DFT results

When orthorhombic ordered Sc0.5In0.5N (No. 25) is calculated with SCAN (remark: doubtful: it includes the strain energy of another functional's geometry), the heat of formation is -1.03 eV per atom. We ran PET-OMAD-S (machine-learned potential) on orthorhombic WTiSi4 (No. 38) and found that its heat of formation is -0.37 eV per atom. When CuBiS2 (Pnma) is calculated with r2SCAN (remark: doubtful: it includes the strain energy of another functional's geometry), the heat of formation is -0.37 eV per atom. As measured, it has a formation enthalpy of -138.2 kJ/mol, or -0.3581 eV/atom (298 K, EMF). When orthorhombic WGeSi (No. 63) is calculated with PBE, the heat of formation is -0.10 eV per atom.